transition-state theory on HSE06-D3(BJ)//r²SCAN+rVV10 run on amorphous Al2O3 with 7.2 OH per nm², reaction O-H* + MoOCl4 → O-MoOCl3* + HCl at a full inhibitor layer of aniline (bound by aniline + OH* → C6H6N* + H2O; 4.5 per nm²), 1.11 nm² cell, gas at 10 Pa (remark: not checked against measurements; from a constrained structure, not a true saddle; its electronic state is in doubt; one patch of a glass that a learned potential made; the adsorbed precursor is ionized, so this holds only at about one per cell; the slab has a lower form; with estimated vibrations) finished: Arrhenius parameter Ea for the rate constant from the adsorbed state at 400 °C = 2.86 eV, common logarithm of the forward reaction rate coefficient (per second, from the adsorbed state) at 400 °C = -9.4
transition-state theory on HSE06-D3(BJ)//r²SCAN+rVV10 run on methylated amorphous SiO2 (a model of SiOCH), with 2.8 Si-CH3 and 1.4 OH per nm², reaction O-H* + CoCp2 → O-Co(C5H5)* + CpH (CoCp2 = bis(cyclopentadienyl)cobalt), 1.45 nm² cell, gas at 10 Pa (remark: r2SCAN+rVV10 missed its lab check on sticking probabilities; a spin crossing wasn't calculated; its electronic state is in doubt; one patch of a glass that a learned potential made; the slab may have a lower form) finished: Arrhenius parameter Ea for the rate constant from the adsorbed state at 250 °C = 1.05 eV, common logarithm of the forward reaction rate coefficient (per second, from the adsorbed state) at 250 °C = 2.8, log10 of the reverse rate constant in s⁻¹ at 250 °C = 8.3, log10 of the reaction probability at 250 °C = -8.3
transition-state theory on rev-vdW-DF2//r²SCAN+rVV10 run on Ru(0001) (clean surface), reaction Ru(EtCp)2 → C14H17Ru* + H* (by C-H scission; Ru(EtCp)2 = bis(ethylcyclopentadienyl)ruthenium), A = 1.01 nm², P = 10 Pa (remark: this method missed its lab check on sticking probabilities; a higher saddle may lie on the way; crowded by its periodic images; the adsorbed molecule has a nearly broken bond) finished: Arrhenius parameter Ea for the rate constant from the adsorbed state at 250 °C = 0.21 eV, common logarithm of the forward reaction rate coefficient (per second, from the adsorbed state) at 250 °C = 10.9
transition-state theory on rev-vdW-DF2//r²SCAN+rVV10 run on amorphous Si3N4 with 4.3 NH2 and 4.3 NH per 100 Å² of surface, reaction Ru(tmm)(CO)3 → Ru(tmm)(CO)2* + CO (Ru(tmm)(CO)3 = tricarbonyl(trimethylenemethane)ruthenium) at a full inhibitor layer of CF3COOH (bound by CF3COOH + NH2* → C2O2F3* + NH3; 3.4 per nm²), less one molecule per cell,, A = 1.16 nm², P = 10 Pa (remark: not checked against measurements; an unconfirmed saddle; its edge-sharing tetrahedra may be unusually reactive; one patch of a glass that a learned potential made; the slab has a lower form; with estimated vibrations) finished: Arrhenius parameter Ea for the rate constant from the adsorbed state at 250 °C = 1.89 eV, common logarithm of the forward reaction rate coefficient (per second, from the adsorbed state) at 250 °C = -4.8, log10 of the reverse rate constant in s⁻¹ at 250 °C = 7.4, log10 of the reaction probability at 250 °C = -17.6
transition-state theory on r²SCAN+rVV10 run on Cu(111) (clean surface), reaction HfCp(NMe2)3 → C11H22HfN3* + H* (by C-H scission; HfCp(NMe2)3 = (cyclopentadienyl)tris(dimethylamido)hafnium) at a full inhibitor layer of trichloro(propyl)silane (bound by Si(nPr)Cl3 → SiC3H7Cl2* + Cl*; 2.0 per nm²), less one molecule per cell,, A = 1.48 nm², P = 10 Pa (remark: not checked against measurements; an unconfirmed saddle; the inhibitors move aside, over an unknown barrier; with estimated vibrations) finished: Arrhenius parameter Ea for the rate constant from the adsorbed state at 250 °C = 0.59 eV, log10 of the pre-exponential factor for the reaction from the adsorbed state in s⁻¹ at 250 °C = 12.7, common logarithm of the forward reaction rate coefficient (per second, from the adsorbed state) at 250 °C = 7.0, log10 of the reverse rate constant in s⁻¹ at 250 °C = 11.3, log10 of the reaction probability at 250 °C = 0.0
transition-state theory on optB88-vdW//r²SCAN+rVV10 run on amorphous HfO2 with 6.7 OH per 100 Å² of surface, reaction O-H* + Hf(OtBu)4 → O-Hf(OtBu)3* + tBuOH (Hf(OtBu)4 = tetrakis(tert-butoxo)hafnium) at a full inhibitor layer of aniline (bound by aniline + OH* → C6H6N* + H2O; 4.2 per nm²), A = 1.19 nm², P = 10 Pa (remark: not checked against measurements; a surface atom is drawn up, over an unknown barrier; an unconfirmed saddle; crowded by its periodic images; one patch of a glass that a learned potential made; with estimated vibrations) finished: Arrhenius parameter Ea for the rate constant from the adsorbed state at 250 °C = 2.17 eV, common logarithm of the forward reaction rate coefficient (per second, from the adsorbed state) at 250 °C = -12.1
transition-state theory on HSE06-D3(BJ)//r²SCAN+rVV10 run on AlN(0001), with NH2 on three in four of the top Al atoms and NH3 on the rest, carrying the product of Ru(tmm)(CO)3 → Ru(tmm)(CO)2* + CO, reaction Ru(tmm)(CO)2* + H2 → Ru(tmm)(CO)2(H2) (which leaves the surface), A = 1.00 nm², P = 10 Pa (remark: not checked against measurements; the polar slab has an unscreened field; the precursor's own reaction is doubtful) finished: Arrhenius parameter Ea for the rate constant from the adsorbed state at 250 °C = 0.82 eV, common logarithm of the forward reaction rate coefficient (per second, from the adsorbed state) at 250 °C = 4.0, log10 of the reverse rate constant in s⁻¹ at 250 °C = 5.8, log10 of the reaction probability at 250 °C = -8.2
transition-state theory on optB88-vdW//r²SCAN+rVV10 run on bare Co(0001), reaction MoCl5 → MoCl4* + Cl* at a full inhibitor layer of (dimethylamino)trimethylsilane (bound by SiMe3(NMe2) → SiC5H14N* + ½ H2; 2.0 per nm²), less one molecule per cell,, 1.47 nm² cell, gas at 10 Pa (remark: not checked against measurements; with estimated vibrations) finished: Arrhenius parameter Ea for the rate constant from the adsorbed state at 400 °C = 0.21 eV, common logarithm of the forward reaction rate coefficient (per second, from the adsorbed state) at 400 °C = 11.7, log10 of the reverse rate constant in s⁻¹ at 400 °C = 12.9, log10 of the gross forward rate per site in s⁻¹ at 400 °C, not corrected for the reverse reaction = 4.1
transition-state theory on rev-vdW-DF2//r²SCAN+rVV10 run on W(110) (clean surface), reaction HfCpCl3 → C5H4Cl3Hf* + H* (by C-H scission; HfCpCl3 = trichloro(cyclopentadienyl)hafnium) at a full inhibitor layer of aniline (bound by aniline → C6H6N* + ½ H2; 2.0 per nm²), A = 1.48 nm², P = 10 Pa (remark: not checked against measurements; with estimated vibrations) finished: Arrhenius parameter Ea for the rate constant from the adsorbed state at 250 °C = 0.45 eV, common logarithm of the forward reaction rate coefficient (per second, from the adsorbed state) at 250 °C = 8.8, log10 of the reverse rate constant in s⁻¹ at 250 °C = 9.6, log10 of the reaction probability at 250 °C = -2.7
transition-state theory on optB88-vdW//r²SCAN+rVV10 run on clean TiN(100), reaction [C2H3O2]* + Mo(NtBu)2(NMe2)2 → NMe2* + [C2H3O2]Mo(NtBu)2(NMe2)* (Mo(NtBu)2(NMe2)2 = bis(tert-butylimido)bis(dimethylamido)molybdenum) at a full inhibitor layer of acetic acid (bound by AcOH → C2H3O2* + ½ H2; 5.6 per nm²), less one molecule per cell,, A = 1.78 nm², P = 10 Pa (remark: not checked against measurements; other bonds change too; with estimated vibrations) finished: Arrhenius parameter Ea for the rate constant from the adsorbed state at 250 °C = 2.11 eV, common logarithm of the forward reaction rate coefficient (per second, from the adsorbed state) at 250 °C = -11.7, log10 of the reverse rate constant in s⁻¹ at 250 °C = 0.3, log10 of the gross forward rate per site in s⁻¹ at 250 °C, not corrected for the reverse reaction = -15.0
transition-state theory on ωB97M-V//r²SCAN+rVV10 run on hydroxylated monoclinic ZrO2(-111), with 4.5 bridging OH per nm², reaction O-H* + HfCl4 → O-HfCl3* + HCl at a full inhibitor layer of acetylacetone (enol) (bound by Hacac + OH* → C5H7O2* + H2O; 3.0 per nm²), 1.33 nm² cell, gas at 10 Pa (remark: not checked against measurements; from a constrained structure, not a true saddle; with estimated vibrations) finished: Arrhenius parameter Ea for the rate constant from the adsorbed state at 250 °C = 0.19 eV, common logarithm of the forward reaction rate coefficient (per second, from the adsorbed state) at 250 °C = 10.5, log10 of the reaction probability at 250 °C = -3.1
transition-state theory on r²SCAN+rVV10 run on Si0.5Ge0.5(100)-2×1 surface with one hydrogen atom bonded to each end of every dimer, reaction Si-H* + aniline → Si-NHPh* + H2, A = 1.22 nm², P = 10 Pa (remark: this method missed its lab check on sticking probabilities; one random arrangement of the alloy) finished: Arrhenius parameter Ea for the rate constant from the adsorbed state at 250 °C = 1.48 eV, log10 of the pre-exponential factor for the reaction from the adsorbed state in s⁻¹ at 250 °C = 11.6, common logarithm of the forward reaction rate coefficient (per second, from the adsorbed state) at 250 °C = -2.7, log10 of the reverse rate constant in s⁻¹ at 250 °C = -5.8, log10 of the reaction probability at 250 °C = -16.1